Computed values

Within GGA-PBEsol, SrMg (Pm-3m) is found to have an ω$_{log}$ of 10.6 meV and a λ⟨ω²⟩ of 58 meV².
NaCl-type CdTe was studied in r²SCAN, where its net spin moment equals 0.00 μ_B/atom.
Within r²SCAN, Zn$_2$P$_2$Se$_6$ (P-31m) is found to have an optical dielectric constant calculated with r2SCAN of 7.66.
Within r²SCAN+rVV10, LuCuTe$_2$ (R3m) is found to have a net spin moment of 0.00 μ_B/atom.
NaB$_2$PO$_6$ (P4$_3$) was studied in r²SCAN, where its net spin moment equals 0.00 μ_B/atom.
Within r²SCAN, NbPdZn$_2$ (Fm-3m) is found to have a quasi-static Q$_{LSPR}$ (−ε$_1$/ε$_2$) at 633 nm of 0.00, a reflectance at 633 nm of 53 %, a visible light transmission (VLT) at 10 nm film thickness of 25 % and a second-largest principal plasma energy ħω_p as a fraction of the largest of 1.
AgReO4 (I41/a) was studied in DD-r²SCANH with spin-orbit coupling, where its lowest direct band-to-band transition energy minus band gap in DD-r2SCANH equals 0.15 eV.
Within r²SCAN+rVV10, LiCuSb$_2$S$_4$ (P2$_1$/m) is found to have a formation energy of -0.55 eV per atom.